First-principles data

aqueous cleavage of the Si-N bond of Si(NH2)2F-NHSiH3 (a cluster model of silicon nitride) by acetic acid, 3 additional explicit H₂O, etchant at 1 mol L⁻¹, associative reaction path by PBE0-D3(BJ)/SMD//B3LYP-D4 (remark: this method missed its lab check) => complexation free energy at 25 °C (reactant complex minus separated reactants) 17.4 kJ/mol, relative Gibbs energy of TS1 (Si-O formation, 25 °C, separated reactants taken as zero) 32.0 kJ/mol, G(first intermediate, adduct) − G(separated reactants) at 25 °C -1.2 kJ/mol, Gibbs free energy of the second intermediate (adduct) relative to the separated reactants at 25 °C -22.8 kJ/mol, relative free energy of TS3 (2 H transfers, 25 °C, isolated reactants = 0) -17.7 kJ/mol, Gibbs free energy of the third intermediate (adduct) relative to the separated reactants at 25 °C -37.6 kJ/mol
H3PO4-mediated Zr–O bond scission in the ZrO2 model cluster ZrF3-OZr(OH)3 in water, 3 further explicit waters, etchant at 1 mol/L, a second alternative to the lowest path found, a path on which the metal first binds the new group by ωB97M-V/C-PCM//B3LYP-D4 (remark: this method missed its lab check; the metal has fewer neighbors than in many solids, so may react far more easily than its film; the metal may hold too few waters; ωB97M-V's barriers on metals are below measured ones; forms with a further bridge, which can be much lower, were left out) => ΔG‡ at 25 °C (maximum rise in G from the reactants or any prior minimum) 89.4 kJ/mol
gaseous AlMe, name: methylaluminium by binary-encounter-Bethe (BEB) theory on Hartree-Fock orbitals with an ωB97M-V threshold (remark: not checked against measurements) => total ionisation cross section σ_ion for 50 eV electrons 7.21 Å², total ionisation cross section σ_ion for 70 eV electrons 7.06 Å², total ionisation cross section σ_ion for 100 eV electrons 6.45 Å², total ionisation cross section σ_ion for 200 eV electrons 4.69 Å², total ionisation cross section σ_ion for 500 eV electrons 2.58 Å², total ionisation cross section σ_ion for 1000 eV electrons 1.52 Å²
gas-phase reaction SiMe2(OMe)2 → SiMe(OMe)2 + Me by ωB97M-V//PBE0-D3(BJ) => DH_298 (bond dissociation enthalpy) 409.5 kJ/mol, ΔGr at 298 K and 1 bar 359 kJ/mol, ΔGr at 500 K and 1 bar 325 kJ/mol, ΔGr at 700 K and 1 bar 292 kJ/mol